monoclinic ZrSnGeSiO8 [Pm] by MACE-MPA-0 (machine-learned potential) -> ΔHf -2.36 eV atom⁻¹
CdHg5Te6 [P31m] by DFT-r2SCAN -> calculated density 7.316 g/cm³, average distance from each atom to its closest neighbor 2.846 Å, length of lattice vector a 8.040 Å, c-axis length 7.626 Å, average bond length from Cd to its 4 closest atoms 2.844 Å, average bond length from Hg to its 4 closest atoms 2.849 Å
tetragonal CdSn3Te4 [P4/mmm], Sb(Sn) (site 1 of 2), on 1 of 12 sublattice sites by DFT-r2SCAN -> length of lattice vector a 4.448 Å, c-axis length 12.61 Å, mean dopant-site bond length (CN = 6) 3.137 Å, ΔV_atom/V_atom 0.069 %
orthorhombic Ru2Ni3Al5(100) surface [Cmmm], 6.1 Å thick film by DFT-r2SCAN -> specific surface energy 2.19 J/m2